Calculated properties

Calculations on ordered Ge0.2Si0.8C in P3m1 with PET-OMat-S (machine-learned potential) yield a C44 of 148.7 GPa, a Poisson's ratio (Hill) of 0.162, an empirical Vickers hardness estimate of 26.33 GPa, a polycrystalline longitudinal sound velocity of 10.72 km s⁻¹, a vt (polycrystal) of 6.808 km s⁻¹ and a Debye temperature from elastic constants of 1008 K.
Calculations on Zn2SnSiO6 in R3 with rigid-ion Morse (force field) yield a C44 of 41.57 GPa and a Poisson's ratio (Hill) of 0.313.
With GFN1-xTB (tight binding), we obtain for ordered Ge0.8Si0.2 in R-3m a C44 of 32.84 GPa, a Poisson's ratio (Hill) of 0.284, an empirical Vickers hardness estimate of 5.476 GPa, a polycrystalline longitudinal sound velocity of 5.204 km s⁻¹, a vt (polycrystal) of 2.860 km s⁻¹ and a Debye temperature from elastic constants of 329.7 K.
Calculations on defect chalcopyrite CdGa2S4 in I-4 with PET-OMAD-S (machine-learned potential) yield a C44 of 32.28 GPa, a Poisson's ratio (Hill) of 0.262, a polycrystalline longitudinal sound velocity of 4.147 km s⁻¹, a vt (polycrystal) of 2.354 km s⁻¹ and a Debye temperature from elastic constants of 277.2 K. Experimentally, CdGa2S4 (phase not stated) has a Debye temperature of 394 K (100 K, calorimetric, effective value from heat capacity at the stated temperature).